Simulation summary

tetragonal LiSr2CoN2 (P42/mnm), point defect V_N⁰, 24-site supercell, all Δμ = 0 relative to the elemental phases by MACE-MPA-0 (machine-learned potential) -> defect formation enthalpy ΔHf 2.53 eV
orthorhombic HfSn3O8 (Cmmm), (010) facet, 10.3 Å thick layer by PBE -> CBM depth below vacuum 6.00 eV
orthorhombic Cd3SSe2 (Imm2) by HSE06@PBE -> calculated direct gap Eg,dir 1.526 eV
rhombohedral ordered Hf0.5Zr0.5C (R-3m), (10-10) facet, 5.7 Å thick layer by PBE (remark: doubtful: it includes the strain energy of another functional's geometry) -> surface energy per unit area 3.77 J/m2